Calculated properties

Crystal	Space group	Method	Result
KAgYCl5	C2/c	r2SCAN+rVV10	chlorine 3p band centre (filled states only, valence band top at zero) -2.29 eV
RbLaSe2	P63/mmc	r2SCAN+rVV10	selenium 4p band centre (filled states only, valence band top at zero) -0.97 eV
SrCdIn₂Cl₆	P4mm, #99	r2SCAN+rVV10	chlorine 3p band centre (filled states only, valence band top at zero) -1.90 eV
Cs3PbIn3Br8	R-3m	r2SCAN+rVV10	indium 5s band centre (filled states only, valence band top at zero) -2.19 eV; 5p-projected electron count per In site in the occupied bands 0.8; 4p-projected electron count per Br site in the occupied bands 5.5; bromine 4p band centre (filled states only, valence band top at zero) -2.05 eV
La3SI7	P3m1	r2SCAN+rVV10	iodine 5p band centre (filled states only, valence band top at zero) -1.13 eV
AgCrHfS4	Cm	r2SCAN	sulfur 3p band centre (filled states only, valence band top at zero) -3.05 eV
LaCrS₃	Pnma, #62	r2SCAN	sulfur 3p band centre (filled states only, valence band top at zero) -3.10 eV
HgGaSeBr	P3m1, #156	r2SCAN+rVV10	selenium 4p band centre (filled states only, valence band top at zero) -3.47 eV; 4p-projected electron count per Br site in the occupied bands 5.3; bromine 4p band centre (filled states only, valence band top at zero) -2.48 eV
RbKSiSe₃	C2/m, #12	r2SCAN+rVV10	selenium 4p band centre (filled states only, valence band top at zero) -1.62 eV
RbAcHgSe₃	P2₁/m, #11	r2SCAN+rVV10	actinium 5f band centre (filled states only, valence band top at zero) -2.14 eV; 4p-projected electron count per Se site in the occupied bands 4.8; selenium 4p band centre (filled states only, valence band top at zero) -1.44 eV
Na₂ThTe₃	C2/m, #12	r2SCAN+rVV10	tellurium 5p band centre (filled states only, valence band top at zero) -1.25 eV
K₂MnTiS₄	Fddd, #70	r2SCAN+rVV10	sulfur 3p band centre (filled states only, valence band top at zero) -2.60 eV
Tl4TiS4	P21/c	r2SCAN+rVV10	sulfur 3p band centre (filled states only, valence band top at zero) -1.62 eV
CsSn₂Cl₅	I4/mcm, #140	r2SCAN+rVV10	chlorine 3p band centre (filled states only, valence band top at zero) -2.12 eV
Ga2Te2S	Cc	r2SCAN+rVV10	tellurium 5p band centre (filled states only, valence band top at zero) -2.94 eV; 3p-projected electron count per S site in the occupied bands 4.5; sulfur 3p band centre (filled states only, valence band top at zero) -4.21 eV
PbAu₂Cl₈	I422, #97	r2SCAN+rVV10	chlorine 3p band centre (filled states only, valence band top at zero) -1.83 eV
BaLaAgTe₃	P2₁/m, #11	r2SCAN+rVV10	lanthanum 4f band centre (filled states only, valence band top at zero) -1.19 eV; 5s-projected electron count per Te site in the occupied bands 1.8; tellurium 5s band centre (filled states only, valence band top at zero) -10.35 eV; 5p-projected electron count per Te site in the occupied bands 4.9; tellurium 5p band centre (filled states only, valence band top at zero) -1.87 eV
CsLuCoSe₃	Cmcm, #63	r2SCAN+rVV10	cobalt 3d band centre (filled states only, valence band top at zero) -2.49 eV; 4p-projected electron count per Se site in the occupied bands 4.8; selenium 4p band centre (filled states only, valence band top at zero) -2.37 eV
Rb₂InGaBr₆	Fm3̄m, #225	r2SCAN+rVV10	gallium 4s band centre (filled states only, valence band top at zero) -3.59 eV; 4p-projected electron count per Ga site in the occupied bands 1.2; 4p-projected electron count per Br site in the occupied bands 5.5; bromine 4p band centre (filled states only, valence band top at zero) -2.87 eV
LiAgPuCl₆	P3̄1c, #163	r2SCAN+U	chlorine 3p band centre (filled states only, valence band top at zero) -2.21 eV
CsAgThS₃	Cmcm, #63	r2SCAN+rVV10	thorium 5f band centre (filled states only, valence band top at zero) -1.12 eV; 3p-projected electron count per S site in the occupied bands 4.8; sulfur 3p band centre (filled states only, valence band top at zero) -1.81 eV
RbNaTeBr₆	P312, #149	r2SCAN+rVV10	bromine 4p band centre (filled states only, valence band top at zero) -1.22 eV
Rb₃USn₂S₆	C2/m, #12	r2SCAN+rVV10	tin 5s band centre (filled states only, valence band top at zero) -5.07 eV; 5p-projected electron count per Sn site in the occupied bands 1.6; 3p-projected electron count per S site in the occupied bands 4.7; sulfur 3p band centre (filled states only, valence band top at zero) -2.47 eV
Ba₂CeCdSe₅	Cmc2₁, #36	r2SCAN+rVV10	cadmium 4d band centre (filled states only, valence band top at zero) -7.73 eV; 4p-projected electron count per Se site in the occupied bands 5.0; selenium 4p band centre (filled states only, valence band top at zero) -1.47 eV
Mg₂AuInSe₄	I4̄2m, #121	r2SCAN+rVV10	selenium 4p band centre (filled states only, valence band top at zero) -2.61 eV
Cs₂ZnSiS₄	Fddd, #70	r2SCAN+rVV10	sulfur 3p band centre (filled states only, valence band top at zero) -1.83 eV
Ba₂Cu₂PaSe₅	C2/m, #12	r2SCAN+rVV10	protactinium 5f band centre (filled states only, valence band top at zero) -0.99 eV; 4p-projected electron count per Se site in the occupied bands 4.9; selenium 4p band centre (filled states only, valence band top at zero) -3.42 eV
Tl₃Y₂ScS₆	C2/m, #12	r2SCAN+rVV10	sulfur 3p band centre (filled states only, valence band top at zero) -2.71 eV
Tl2OsI2Br4	C2/m	r2SCAN+rVV10	iodine 5p band centre (filled states only, valence band top at zero) -2.43 eV; 4p-projected electron count per Br site in the occupied bands 5.3; bromine 4p band centre (filled states only, valence band top at zero) -2.90 eV
Rb3Ca2PaSe6	C2/m	r2SCAN+rVV10	selenium 4p band centre (filled states only, valence band top at zero) -1.01 eV
Cu3TaSe3S	R3m	r2SCAN	sulfur 3p band centre (filled states only, valence band top at zero) -3.88 eV
hexagonal GaTe	P63/mmc	r2SCAN+rVV10	tellurium 5p band centre (filled states only, valence band top at zero) -3.11 eV